DFT results

formula  system  functional  remark  O 1s BE shift (initial state only) vs. mean O BE of the defect-free film [eV]  initial-state O 1s core-level binding energy shift relative to the same atom in the defect-free structure [eV]
low-density amorphous InGaZnO₄ (5.53 g/cm³)  O atom (bonded to 3 In and 1 Zn; 2.50 Å from the defect) at an O vacancy (charge +2; the missing O was bonded to 3 In; nearest metals In at 2.3 Å, In at 2.4 Å, In at 3.0 Å, Ga at 3.5 Å and In at 3.6 Å)  r2SCAN  not checked against measurements; a learned potential made the glass; includes a lasting rearrangement of the glass; without the cell's charged background, about 0.2 eV higher per unit of positive charge; with the core hole its sign may differ  0.37  0.66